Crystal  Space group  Case  Method  Remark  Result
baddeleyite-type HfO2  -  diffusion of interstitial In, path: the lowest for long-range travel within one plane, charge +3  r²SCAN  a rival form or path lies close; not checked against measurements  migration volume ΔVm = ∂Em/∂P 11.0 Å^3; strain derivative of the migration barrier for biaxial strain in the (001) plane (tensile positive) -11 meV/%; strain derivative of the migration barrier for uniaxial stress along [100] (tensile strain positive) -71 meV/%
C54-TiSi2  -  Si-vacancy-assisted migration of Si-site B, path: the lowest for long-range travel along one line  RPBE  a rival form or path lies close; not checked against measurements  migration volume ΔVm = ∂Em/∂P -0.5 Å^3; strain derivative of the migration barrier for biaxial strain in the (001) plane (tensile positive) 12 meV/%; strain derivative of the migration barrier for uniaxial stress along [100] (tensile strain positive) -3 meV/%
β-Si3N4  -  N-vacancy-assisted migration of N-site P, path: the lowest for long-range travel along one line, charge +1  PBEsol  a rival form or path lies close; not checked against measurements  migration volume ΔVm = ∂Em/∂P 1.8 Å^3; strain derivative of the migration barrier for biaxial strain in the (001) plane (tensile positive) -36 meV/%; lowest (signed) strain coefficient of the migration energy among orientations, under uniaxial tension along [100] -137 meV/%; maximum strain derivative of the migration barrier over orientations, uniaxial stress along [100] (tensile strain positive) 68 meV/%
bixbyite In2O3  Ia-3  Ca migration by the vacancy mechanism, path: the lowest for long-range travel, on In's site, paired with a vacancy of In, charge -4  r²SCAN  the pair may not be bound; a rival form or path lies close; not checked against measurements  migration volume ΔVm = ∂Em/∂P -0.4 Å^3; minimum ∂Em/∂ε_biax over orientations, (001) plane, tensile strain positive -69 meV/%; dE_m/dε for in-plane biaxial strain, (001) plane (ε > 0 in tension, max. over orientations) 105 meV/%; lowest (signed) strain coefficient of the migration energy among orientations, under uniaxial tension along [110] -40 meV/%; maximum strain derivative of the migration barrier over orientations, uniaxial stress along [110] (tensile strain positive) 99 meV/%
GaAs  -  diffusion of interstitial Sn, path: the lowest for long-range travel, charge +2  r²SCAN  a rival form or path lies close; this method missed its lab check  migration volume ΔVm = ∂Em/∂P -0.8 Å^3; minimum ∂Em/∂ε_biax over orientations, (001) plane, tensile strain positive -16 meV/%; dE_m/dε for in-plane biaxial strain, (001) plane (ε > 0 in tension, max. over orientations) 45 meV/%; lowest (signed) strain coefficient of the migration energy among orientations, under uniaxial tension along [110] -15 meV/%; maximum strain derivative of the migration barrier over orientations, uniaxial stress along [110] (tensile strain positive) 37 meV/%
beta-Ga2O3  C2/m  Ca migration by the interstitial mechanism, path: the lowest for long-range travel along one line, charge +2  r²SCAN  a rival form or path lies close; not checked against measurements  migration volume ΔVm = ∂Em/∂P 4.3 Å^3; strain derivative of the migration barrier for biaxial strain in the (001) plane (tensile positive) -189 meV/%; strain derivative of the migration barrier for uniaxial stress along [100] (tensile strain positive) -114 meV/%
monoclinic ZrO2  P2_1/c  diffusion of interstitial B, path: the lowest for long-range travel along one line, charge +3  PBEsol  a rival form or path lies close; not checked against measurements  migration volume ΔVm = ∂Em/∂P -6.9 Å^3; strain derivative of the migration barrier for biaxial strain in the (001) plane (tensile positive) -86 meV/%; strain derivative of the migration barrier for uniaxial stress along [100] (tensile strain positive) 41 meV/%
Si  -  diffusion of interstitial K, path: the lowest for long-range travel, charge +1  r²SCAN  this method missed its lab check  migration volume ΔVm = ∂Em/∂P 1.8 Å^3; strain derivative of the migration barrier for biaxial strain in the (001) plane (tensile positive) -13 meV/%; lowest (signed) strain coefficient of the migration energy among orientations, under uniaxial tension along [110] -81 meV/%; maximum strain derivative of the migration barrier over orientations, uniaxial stress along [110] (tensile strain positive) 69 meV/%
3C-SiC  -  diffusion of interstitial Ru, path: the lowest for long-range travel, charge +2  PBEsol  a rival form or path lies close; not checked against measurements  migration volume ΔVm = ∂Em/∂P 2.9 Å^3; minimum ∂Em/∂ε_biax over orientations, (001) plane, tensile strain positive -111 meV/%; dE_m/dε for in-plane biaxial strain, (001) plane (ε > 0 in tension, max. over orientations) -22 meV/%; lowest (signed) strain coefficient of the migration energy among orientations, under uniaxial tension along [110] -83 meV/%; maximum strain derivative of the migration barrier over orientations, uniaxial stress along [110] (tensile strain positive) 31 meV/%
sapphire (Al2O3)  -  O-vacancy-assisted migration of O-site N, path: the lowest for long-range travel, charge -1  HSE06  a rival form or path lies close; a loosely converged saddle; not checked against measurements  migration volume ΔVm = ∂Em/∂P 5.5 Å^3; strain derivative of the migration barrier for biaxial strain in the (001) plane (tensile positive) -191 meV/%; lowest (signed) strain coefficient of the migration energy among orientations, under uniaxial tension along [100] -83 meV/%; maximum strain derivative of the migration barrier over orientations, uniaxial stress along [100] (tensile strain positive) -58 meV/%
GaN  -  Ga-vacancy-assisted migration of Ga-site Al, path: the lowest for long-range travel within one plane, charge -3  HSE06  a rival form or path lies close; not checked against measurements  migration volume ΔVm = ∂Em/∂P -3.4 Å^3; strain derivative of the migration barrier for biaxial strain in the (001) plane (tensile positive) 79 meV/%; lowest (signed) strain coefficient of the migration energy among orientations, under uniaxial tension along [100] -24 meV/%; maximum strain derivative of the migration barrier over orientations, uniaxial stress along [100] (tensile strain positive) 130 meV/%
α-Ti  P63/mmc  B migration by the interstitial mechanism, path: the lowest for long-range travel within one plane  r²SCAN  the same calculation in PBEsol missed its lab check  migration volume ΔVm = ∂Em/∂P -2.2 Å^3; strain derivative of the migration barrier for biaxial strain in the (001) plane (tensile positive) -8 meV/%; lowest (signed) strain coefficient of the migration energy among orientations, under uniaxial tension along [100] -56 meV/%; maximum strain derivative of the migration barrier over orientations, uniaxial stress along [100] (tensile strain positive) 24 meV/%
AlN  -  Al-vacancy-assisted migration of Al-site Ge, path: the lowest for long-range travel within one plane, charge -2  HSE06  a rival form or path lies close; not checked against measurements  migration volume ΔVm = ∂Em/∂P -1.6 Å^3; strain derivative of the migration barrier for biaxial strain in the (001) plane (tensile positive) 89 meV/%; lowest (signed) strain coefficient of the migration energy among orientations, under uniaxial tension along [100] -25 meV/%; maximum strain derivative of the migration barrier over orientations, uniaxial stress along [100] (tensile strain positive) 145 meV/%
hexagonal La2O3  -  La-vacancy-assisted migration of La-site Zr, path: the lowest for long-range travel within one plane, charge -2  PBEsol  a rival form or path lies close; not checked against measurements  migration volume ΔVm = ∂Em/∂P 9.6 Å^3; strain derivative of the migration barrier for biaxial strain in the (001) plane (tensile positive) 3 meV/%; lowest (signed) strain coefficient of the migration energy among orientations, under uniaxial tension along [100] -27 meV/%; maximum strain derivative of the migration barrier over orientations, uniaxial stress along [100] (tensile strain positive) 14 meV/%
cubic Sc2O3  Ia-3  B migration by the vacancy mechanism, path: the lowest for long-range travel, on Sc's site, paired with a vacancy of Sc, charge -3  HSE06  a rival form or path lies close; not checked against measurements  migration volume ΔVm = ∂Em/∂P -0.2 Å^3; minimum ∂Em/∂ε_biax over orientations, (001) plane, tensile strain positive -139 meV/%; dE_m/dε for in-plane biaxial strain, (001) plane (ε > 0 in tension, max. over orientations) 204 meV/%; lowest (signed) strain coefficient of the migration energy among orientations, under uniaxial tension along [110] -63 meV/%; maximum strain derivative of the migration barrier over orientations, uniaxial stress along [110] (tensile strain positive) 107 meV/%
hcp Co  P63/mmc  Mo migration by the vacancy mechanism, path: the lowest for long-range travel, on Co's site, paired with a vacancy of Co  RPBE  a rival form or path lies close; this method missed its lab check  migration volume ΔVm = ∂Em/∂P 2.5 Å^3; strain derivative of the migration barrier for biaxial strain in the (001) plane (tensile positive) -31 meV/%; lowest (signed) strain coefficient of the migration energy among orientations, under uniaxial tension along [100] -42 meV/%; maximum strain derivative of the migration barrier over orientations, uniaxial stress along [100] (tensile strain positive) 47 meV/%
zircon (ZrSiO4)  -  diffusion of interstitial C, path: the lowest for long-range travel along one line, charge +4  HSE06  a rival form or path lies close; not checked against measurements  migration volume ΔVm = ∂Em/∂P 1.0 Å^3; strain derivative of the migration barrier for biaxial strain in the (001) plane (tensile positive) -9 meV/%; lowest (signed) strain coefficient of the migration energy among orientations, under uniaxial tension along [100] -102 meV/%; maximum strain derivative of the migration barrier over orientations, uniaxial stress along [100] (tensile strain positive) 94 meV/%
MnP-type NiSi  Pnma  Cr migration by the vacancy mechanism, path: the lowest for long-range travel along one line, on Ni's site, paired with a vacancy of Ni  PBEsol  a rival form or path lies close; not checked against measurements  migration volume ΔVm = ∂Em/∂P 3.6 Å^3; strain derivative of the migration barrier for biaxial strain in the (001) plane (tensile positive) -177 meV/%; strain derivative of the migration barrier for uniaxial stress along [100] (tensile strain positive) -133 meV/%
Ru  -  Ru-vacancy-assisted migration of Ru-site W, path: the lowest for long-range travel  RPBE  a rival form or path lies close; the same calculation in PBEsol missed its lab check  migration volume ΔVm = ∂Em/∂P 3.0 Å^3; strain derivative of the migration barrier for biaxial strain in the (001) plane (tensile positive) -71 meV/%; lowest (signed) strain coefficient of the migration energy among orientations, under uniaxial tension along [100] -57 meV/%; maximum strain derivative of the migration barrier over orientations, uniaxial stress along [100] (tensile strain positive) 27 meV/%
cubic Y2O3  Ia-3  Mg migration by the interstitial mechanism, path: the lowest for long-range travel, charge +2  PBEsol  a rival form or path lies close; not checked against measurements  migration volume ΔVm = ∂Em/∂P -0.1 Å^3; minimum ∂Em/∂ε_biax over orientations, (001) plane, tensile strain positive -29 meV/%; dE_m/dε for in-plane biaxial strain, (001) plane (ε > 0 in tension, max. over orientations) 28 meV/%; lowest (signed) strain coefficient of the migration energy among orientations, under uniaxial tension along [110] -55 meV/%; maximum strain derivative of the migration barrier over orientations, uniaxial stress along [110] (tensile strain positive) 65 meV/%
Cu  -  Cu-vacancy-assisted migration of Cu-site Mn, path: the lowest for long-range travel  RPBE  a rival form or path lies close; the same calculation in PBEsol missed its lab check  migration volume ΔVm = ∂Em/∂P 1.9 Å^3; strain derivative of the migration barrier for biaxial strain in the (111) plane (tensile positive) -19 meV/%; lowest (signed) strain coefficient of the migration energy among orientations, under uniaxial tension along [100] -55 meV/%; maximum strain derivative of the migration barrier over orientations, uniaxial stress along [100] (tensile strain positive) 28 meV/%
W  Im-3m  Ti migration by the vacancy mechanism, path: the lowest for long-range travel, on W's site, paired with a vacancy of W  RPBE  a rival form or path lies close; the same calculation in PBEsol missed its lab check  migration volume ΔVm = ∂Em/∂P 1.2 Å^3; minimum ∂Em/∂ε_biax over orientations, (110) plane, tensile strain positive -81 meV/%; dE_m/dε for in-plane biaxial strain, (110) plane (ε > 0 in tension, max. over orientations) 33 meV/%; lowest (signed) strain coefficient of the migration energy among orientations, under uniaxial tension along [100] -13 meV/%; maximum strain derivative of the migration barrier over orientations, uniaxial stress along [100] (tensile strain positive) -4 meV/%
Pt  Fm-3m  C migration by the interstitial mechanism, path: the lowest for long-range travel  PBEsol  this method missed its lab check  migration volume ΔVm = ∂Em/∂P 0.1 Å^3; minimum ∂Em/∂ε_biax over orientations, (111) plane, tensile strain positive -165 meV/%; dE_m/dε for in-plane biaxial strain, (111) plane (ε > 0 in tension, max. over orientations) 54 meV/%; strain derivative of the migration barrier for uniaxial stress along [100] (tensile strain positive) 0 meV/%
Al  -  Al-vacancy-assisted migration of Al-site Mg, path: the lowest for long-range travel  r²SCAN  a rival form or path lies close; the same calculation in PBEsol missed its lab check  migration volume ΔVm = ∂Em/∂P 3.7 Å^3; minimum ∂Em/∂ε_biax over orientations, (111) plane, tensile strain positive -32 meV/%; dE_m/dε for in-plane biaxial strain, (111) plane (ε > 0 in tension, max. over orientations) -18 meV/%; lowest (signed) strain coefficient of the migration energy among orientations, under uniaxial tension along [100] -60 meV/%; maximum strain derivative of the migration barrier over orientations, uniaxial stress along [100] (tensile strain positive) 21 meV/%
zinc-blende InP  F-43m  B migration by the vacancy mechanism, path: the lowest for long-range travel, on In's site, paired with a vacancy of In, charge -3  HSE06  the same calculation in r2SCAN missed its lab check  migration volume ΔVm = ∂Em/∂P 18.2 Å^3; minimum ∂Em/∂ε_biax over orientations, (001) plane, tensile strain positive -95 meV/%; dE_m/dε for in-plane biaxial strain, (001) plane (ε > 0 in tension, max. over orientations) -48 meV/%; lowest (signed) strain coefficient of the migration energy among orientations, under uniaxial tension along [110] -76 meV/%; maximum strain derivative of the migration barrier over orientations, uniaxial stress along [110] (tensile strain positive) 20 meV/%
Ag  -  Ag-vacancy-assisted migration of Ag-site Zr, path: the lowest for long-range travel  r²SCAN  a rival form or path lies close; the same calculation in PBEsol missed its lab check  migration volume ΔVm = ∂Em/∂P 0.5 Å^3; minimum ∂Em/∂ε_biax over orientations, (111) plane, tensile strain positive -29 meV/%; dE_m/dε for in-plane biaxial strain, (111) plane (ε > 0 in tension, max. over orientations) 22 meV/%; lowest (signed) strain coefficient of the migration energy among orientations, under uniaxial tension along [100] -56 meV/%; maximum strain derivative of the migration barrier over orientations, uniaxial stress along [100] (tensile strain positive) 27 meV/%
cubic CaF2  Fm-3m  diffusion of interstitial As, path: the lowest for long-range travel within one plane, charge -1  r²SCAN  a rival form or path lies close; not checked against measurements  migration volume ΔVm = ∂Em/∂P 1.0 Å^3; minimum ∂Em/∂ε_biax over orientations, (001) plane, tensile strain positive -41 meV/%; dE_m/dε for in-plane biaxial strain, (001) plane (ε > 0 in tension, max. over orientations) 33 meV/%; lowest (signed) strain coefficient of the migration energy among orientations, under uniaxial tension along [110] -77 meV/%; maximum strain derivative of the migration barrier over orientations, uniaxial stress along [110] (tensile strain positive) 68 meV/%
Nb  -  Nb-vacancy-assisted migration of Nb-site Co, path: the lowest for long-range travel  RPBE  an unconfirmed saddle; the same calculation in PBEsol missed its lab check  migration volume ΔVm = ∂Em/∂P 3.2 Å^3; minimum ∂Em/∂ε_biax over orientations, (110) plane, tensile strain positive -38 meV/%; dE_m/dε for in-plane biaxial strain, (110) plane (ε > 0 in tension, max. over orientations) 4 meV/%; strain derivative of the migration barrier for uniaxial stress along [100] (tensile strain positive) -10 meV/%
Ge  -  diffusion of interstitial H, path: the lowest for long-range travel, charge -1  HSE06  the same calculation in r2SCAN missed its lab check  migration volume ΔVm = ∂Em/∂P 0.1 Å^3; strain derivative of the migration barrier for biaxial strain in the (001) plane (tensile positive) 0 meV/%; lowest (signed) strain coefficient of the migration energy among orientations, under uniaxial tension along [110] -20 meV/%; maximum strain derivative of the migration barrier over orientations, uniaxial stress along [110] (tensile strain positive) 20 meV/%
HfSiO4  I41/amd  F migration by the interstitial mechanism, path: the lowest for long-range travel along one line, charge +1  HSE06  a rival form or path lies close; not checked against measurements  migration volume ΔVm = ∂Em/∂P -5.1 Å^3; strain derivative of the migration barrier for biaxial strain in the (001) plane (tensile positive) 51 meV/%; lowest (signed) strain coefficient of the migration energy among orientations, under uniaxial tension along [100] -36 meV/%; maximum strain derivative of the migration barrier over orientations, uniaxial stress along [100] (tensile strain positive) 84 meV/%
wurtzite ZnO  P63mc  Li migration by the interstitial mechanism, path: the lowest for long-range travel along one line, charge +1  HSE06  a rival form or path lies close; not checked against measurements  migration volume ΔVm = ∂Em/∂P 0.9 Å^3; strain derivative of the migration barrier for biaxial strain in the (001) plane (tensile positive) -54 meV/%; strain derivative of the migration barrier for uniaxial stress along [100] (tensile strain positive) -15 meV/%
Ni  -  Ni-vacancy-assisted migration of Ni-site Al, path: the lowest for long-range travel  RPBE  a rival form or path lies close; this method missed its lab check  migration volume ΔVm = ∂Em/∂P 1.9 Å^3; minimum ∂Em/∂ε_biax over orientations, (111) plane, tensile strain positive -31 meV/%; dE_m/dε for in-plane biaxial strain, (111) plane (ε > 0 in tension, max. over orientations) -29 meV/%; lowest (signed) strain coefficient of the migration energy among orientations, under uniaxial tension along [100] -78 meV/%; maximum strain derivative of the migration barrier over orientations, uniaxial stress along [100] (tensile strain positive) 36 meV/%